| formula | space group | method | result |
|---|---|---|---|
| NaBO2 | I-42d | DFT (PBEsol) | modulus of rigidity (Hill average) 93.26 GPa; VRH-averaged elastic modulus E 232.6 GPa; C11 327.7 GPa; C12 69.65 GPa; C13 106.9 GPa |
| LuAlWO6 | P312 | PET-OMAD-S+D3(BJ) (machine-learned potential) | modulus of rigidity (Hill average) 54.25 GPa; VRH-averaged elastic modulus E 142.8 GPa; C11 244.9 GPa; C12 125.0 GPa; C13 66.19 GPa; C33 186.6 GPa |